Task: estimate the PET-OMat-S (machine-learned potential) result for monoclinic In3Ga5N7Sb (Pm).
Answer: heat of formation -0.1 eV per atom

Task: estimate the mBEEF result for Pt5Ni2Si2Ge2 (P3m1) (remark: doubtful: it includes the strain energy of another functional's geometry).
Answer: heat of formation -0.5 eV per atom

Q: What does r²SCAN give for orthorhombic V2WC2 (Cmc21)?
A: The heat of formation is -0.4 eV per atom.

Q: What does TM give for orthorhombic MgCu3 (Pmmn) (remark: doubtful: it includes the strain energy of another functional's geometry)?
A: The heat of formation is 0.0 eV per atom.

Task: estimate the PBEsol result for hexagonal NaRbLa2O4 (P-6m2).
Answer: heat of formation -2.7 eV per atom

Q: What does TPSS give for rhombohedral MgPb4Se5 (R-3m) (remark: doubtful: it includes the strain energy of another functional's geometry)?
A: The heat of formation is -0.7 eV per atom.

Task: estimate the HSE06 result for trigonal BaZn2Bi2 (P-3m1) (remark: doubtful: it includes the strain energy of another functional's geometry).
Answer: heat of formation -0.5 eV per atom

Task: estimate the rev-vdW-DF2 result for trigonal Ta2Sn3S10 (P-3m1).
Answer: heat of formation -0.7 eV per atom